First-principles data

Crystal, Symmetry, System, experimental value, Functional, Remark, Result
Cd2Rb2S4Sr, No. 12, "(001) in-plane biaxial strain of +2%, no out-of-plane cell relaxation", -, TM, -, calculated smallest direct gap 1.735 eV
rutile O2Sn, -, "+3.6% [001] uniaxial strain, lateral dimensions fixed", "unstrained O2Sn (rutile, P42/mnm): band gap 3.7 eV", r2SCANh, -, calculated smallest direct gap 2.100 eV
ZrTaV2Ge2, P4mm, -, -, PBEsol, -, bulk modulus 184 GPa
GePd3, No. 140, -, -, PBEsol, -, density of states within about 0.4 eV of the Fermi level 0.341 states/eV per atom
Al2O3, No. 194, under an applied pressure of 8 GPa, "Al2O3 (α (sapphire), R-3c) at ambient pressure: band gap 8.8 eV", AM05, -, calculated band gap 4.47 eV
Ba2O6RuZn, No. 225, uniaxially strained by +2% along [111], -, LDA, not the ground state, density of states within about 0.2 eV of the Fermi level 0.596 states/eV per atom; spin polarisation near the Fermi level 65.69 %; largest spin moment on one atom 1.070 μB
NaBrF2, P63/mmc, -, -, PBE0-1/3+SOC, -, calculated band gap 4.66 eV
CuPt-ordered InAlP2, R3m, -1% uniaxial strain along [0001], -, r2SCAN, -, volume 22.8 Å³ per atom